DFT results

formula; space group; functional; result
PrCuSb2; P4/nmm; r2SCAN meta-GGA; "number of 5p electrons per antimony atom in filled states 3.6; barycentre of the filled part of the Sb 5p band referenced to the Fermi energy -2.95 eV"
Au3InPd7; P1; r2SCAN meta-GGA; "number of 4d electrons per palladium atom in filled states 9.4; barycentre of the filled part of the Pd 4d band referenced to the Fermi energy -2.22 eV; number of 5d electrons per gold atom in filled states 9.7; barycentre of the filled part of the Au 5d band referenced to the Fermi energy -4.08 eV; number of 5s electrons per indium atom in filled states 1.1; barycentre of the filled part of the In 5s band referenced to the Fermi energy -6.39 eV"
Ca3Cu8Ga3; C2/m; r2SCAN meta-GGA; "number of 3d electrons per copper atom in filled states 9.8; barycentre of the filled part of the Cu 3d band referenced to the Fermi energy -3.12 eV; number of 4s electrons per gallium atom in filled states 1.5; barycentre of the filled part of the Ga 4s band referenced to the Fermi energy -6.41 eV; number of 4p electrons per gallium atom in filled states 2.9; barycentre of the filled part of the Ga 4p band referenced to the Fermi energy -2.68 eV"
La2MgRh4Sb3; P-4m2; r2SCAN meta-GGA; "number of 5d electrons per lanthanum atom in filled states 2.2; barycentre of the filled part of the La 5d band referenced to the Fermi energy -2.50 eV; number of 4f electrons per lanthanum atom in filled states 0.2; barycentre of the filled part of the La 4f band referenced to the Fermi energy -1.81 eV; number of 4d electrons per rhodium atom in filled states 8.5; barycentre of the filled part of the Rh 4d band referenced to the Fermi energy -2.58 eV"
Ca3Co2Cu2P4; P-3m1; r2SCAN meta-GGA; "number of 3d electrons per cobalt atom in filled states 7.9; barycentre of the filled part of the Co 3d band referenced to the Fermi energy -2.03 eV; number of 3d electrons per copper atom in filled states 9.8; barycentre of the filled part of the Cu 3d band referenced to the Fermi energy -3.66 eV; number of 3p electrons per phosphorus atom in filled states 4.4; barycentre of the filled part of the P 3p band referenced to the Fermi energy -3.62 eV"
Al4LaSc3; Pmma; r2SCAN meta-GGA; "number of 3p electrons per aluminum atom in filled states 2.3; barycentre of the filled part of the Al 3p band referenced to the Fermi energy -2.39 eV"
B2CrRu5Sc2; P4/mbm; r2SCAN meta-GGA; "number of 2p electrons per boron atom in filled states 2.4; barycentre of the filled part of the B 2p band referenced to the Fermi energy -4.00 eV"
O2SSc2; P6_3/mmc; r2SCAN meta-GGA; "number of 3d electrons per scandium atom in filled states 1.3; DOS-weighted average of E − E_VBM over occupied Sc 3d states -3.57 eV; number of 2p electrons per oxygen atom in filled states 4.9; DOS-weighted average of E − E_VBM over occupied O 2p states -3.69 eV; number of 3p electrons per sulfur atom in filled states 4.9; DOS-weighted average of E − E_VBM over occupied S 3p states -2.12 eV"
Co4NbSc3; I4/mmm; r2SCAN meta-GGA; "number of 3d electrons per scandium atom in filled states 2.0; barycentre of the filled part of the Sc 3d band referenced to the Fermi energy -1.95 eV; number of 4d electrons per niobium atom in filled states 4.4; barycentre of the filled part of the Nb 4d band referenced to the Fermi energy -2.50 eV; number of 3d electrons per cobalt atom in filled states 7.8; barycentre of the filled part of the Co 3d band referenced to the Fermi energy -2.04 eV"
BaNiRhSr; R3m; r2SCAN+rVV10; "number of 5p electrons per barium atom in filled states 6.0; barycentre of the filled part of the Ba 5p band referenced to the Fermi energy -13.65 eV; number of 3d electrons per nickel atom in filled states 9.0; barycentre of the filled part of the Ni 3d band referenced to the Fermi energy -1.39 eV; number of 4d electrons per rhodium atom in filled states 8.8; barycentre of the filled part of the Rh 4d band referenced to the Fermi energy -2.00 eV"
Bi3GePd4Sr2; P-4m2; r2SCAN meta-GGA; "number of 4d electrons per palladium atom in filled states 9.4; barycentre of the filled part of the Pd 4d band referenced to the Fermi energy -3.08 eV; number of 4s electrons per germanium atom in filled states 1.7; barycentre of the filled part of the Ge 4s band referenced to the Fermi energy -8.13 eV; number of 4p electrons per germanium atom in filled states 2.9; barycentre of the filled part of the Ge 4p band referenced to the Fermi energy -2.68 eV"
Bi2OY2; C2/m; r2SCAN+rVV10; "number of 2p electrons per oxygen atom in filled states 4.9; barycentre of the filled part of the O 2p band referenced to the Fermi energy -5.47 eV"
B2PRu5Zr2; P4/mbm; r2SCAN meta-GGA; "number of 3p electrons per phosphorus atom in filled states 3.4; barycentre of the filled part of the P 3p band referenced to the Fermi energy -5.21 eV"
Br9Nb3Rb2; C2/m; r2SCAN+rVV10; "number of 4p electrons per rubidium atom in filled states 6.0; DOS-weighted average of E − E_VBM over occupied Rb 4p states -10.82 eV; number of 4d electrons per niobium atom in filled states 4.0; DOS-weighted average of E − E_VBM over occupied Nb 4d states -2.74 eV; number of 4p electrons per bromine atom in filled states 5.4; DOS-weighted average of E − E_VBM over occupied Br 4p states -3.45 eV"
Ac3CeN4; Pmn2_1; r2SCAN meta-GGA; "number of 5f electrons per actinium atom in filled states 0.4; barycentre of the filled part of the Ac 5f band referenced to the Fermi energy -2.53 eV; number of 2p electrons per nitrogen atom in filled states 3.9; barycentre of the filled part of the N 2p band referenced to the Fermi energy -2.51 eV"
Ni4Pt15Cu; P4/mmm; r2SCAN meta-GGA; "number of 3d electrons per nickel atom in filled states 8.7; barycentre of the filled part of the Ni 3d band referenced to the Fermi energy -2.01 eV; number of 5d electrons per platinum atom in filled states 8.9; barycentre of the filled part of the Pt 5d band referenced to the Fermi energy -3.61 eV; number of 3d electrons per copper atom in filled states 9.7; barycentre of the filled part of the Cu 3d band referenced to the Fermi energy -2.28 eV"
C2H9GaN2; Cc; r2SCAN+rVV10; "number of 4p electrons per gallium atom in filled states 1.5; DOS-weighted average of E − E_VBM over occupied Ga 4p states -2.75 eV; number of 2p electrons per carbon atom in filled states 3.1; DOS-weighted average of E − E_VBM over occupied C 2p states -5.63 eV"
Na2NpO3; C2/m; r2SCAN+U; "number of 6d electrons per neptunium atom in filled states 1.5; DOS-weighted average of E − E_VBM over occupied Np 6d states -3.89 eV; number of 5f electrons per neptunium atom in filled states 3.8; DOS-weighted average of E − E_VBM over occupied Np 5f states -1.03 eV; number of 2p electrons per oxygen atom in filled states 4.9; DOS-weighted average of E − E_VBM over occupied O 2p states -3.12 eV"
In4Sb2S9; P-3c1; r2SCAN meta-GGA; "number of 3p electrons per sulfur atom in filled states 4.6; DOS-weighted average of E − E_VBM over occupied S 3p states -2.85 eV"
InLa2Mg; P4/mmm; r2SCAN meta-GGA; "number of 5p electrons per indium atom in filled states 2.3; barycentre of the filled part of the In 5p band referenced to the Fermi energy -1.33 eV"
K2NiF4-type CdCl4Rb2; -; r2SCAN+rVV10; "number of 4p electrons per rubidium atom in filled states 6.0; DOS-weighted average of E − E_VBM over occupied Rb 4p states -8.72 eV; number of 4d electrons per cadmium atom in filled states 10; DOS-weighted average of E − E_VBM over occupied Cd 4d states -6.53 eV; number of 3p electrons per chlorine atom in filled states 5.7; DOS-weighted average of E − E_VBM over occupied Cl 3p states -1.10 eV"
C16H14N2NiO5; P-1; r2SCAN+rVV10; "number of 2p electrons per nitrogen atom in filled states 3.3; DOS-weighted average of E − E_VBM over occupied N 2p states -5.06 eV; number of 1s electrons per hydrogen atom in filled states 0.6; DOS-weighted average of E − E_VBM over occupied H 1s states -6.21 eV; number of 3d electrons per nickel atom in filled states 8.3; DOS-weighted average of E − E_VBM over occupied Ni 3d states -1.45 eV"
BiClCrO4; C2/m; r2SCAN meta-GGA; "number of 3p electrons per chlorine atom in filled states 5.4; DOS-weighted average of E − E_VBM over occupied Cl 3p states -1.20 eV; number of 2p electrons per oxygen atom in filled states 4.7; DOS-weighted average of E − E_VBM over occupied O 2p states -2.46 eV"
AlPd3Y4; Pmm2; r2SCAN meta-GGA; "number of 4d electrons per yttrium atom in filled states 1.9; barycentre of the filled part of the Y 4d band referenced to the Fermi energy -2.07 eV; number of 4d electrons per palladium atom in filled states 9.3; barycentre of the filled part of the Pd 4d band referenced to the Fermi energy -3.46 eV; number of 3p electrons per aluminum atom in filled states 2.4; barycentre of the filled part of the Al 3p band referenced to the Fermi energy -1.90 eV"